Simulation summary

Task: estimate the HSE06@PBE result for ordered Cd0.5Zn0.5Te (No. 160).
Answer: theoretical band gap 1.54 eV